First-principles data

According to PET-MAD-S 1.6 (machine-learned potential), the (001) facet of monoclinic GaZnMg (space group No. 12) (14.8 Å thin film) has a surface energy of 0.76 J/m2. According to DFT-PBEsol, the (11$\bar{2}$0) facet of hexagonal LuRbO$_2$ (space group No. 194) (5.1 Å thin film) has a surface energy of 1.11 J/m2. At the MACE-MPA-0 (machine-learned potential) level, the (100) facet of tetragonal Au$_2$CaSr$_2$ (space group No. 127) (12.1 Å thin film) shows a surface energy of 0.52 J/m2. At the HISS level, the (001) facet of orthorhombic Ni$_3$P (space group No. 63) (16.4 Å thin film) (remark: doubtful: it includes the strain energy of another functional's geometry) shows a surface energy of 2.05 J/m2. At the MACE-MPA-0+D3(BJ) (machine-learned potential) level, the (11$\bar{2}$0) facet of trigonal GaBaGeH (space group No. 156) (4.3 Å thin film) shows a surface energy of 0.85 J/m2. At the DFT-HSE06 level, the (100) facet of tetragonal Pb$_2$SeTe (space group No. 141) (15.7 Å thin film) (remark: doubtful) shows a surface energy of 0.12 J/m2. At the r²SCAN+SOC level, the (100) facet of monoclinic Tl$_2$Na$_3$Br$_5$ (space group No. 12) (12.6 Å thin film) (remark: doubtful: it includes the strain energy of another functional's geometry) shows a surface energy of 0.21 J/m2. According to DFT-PBEsol, the (11$\bar{2}$0) facet of hexagonal AuAgBa$_2$As$_2$ (space group No. 187) (4.5 Å thin film) has a surface energy of 0.75 J/m2.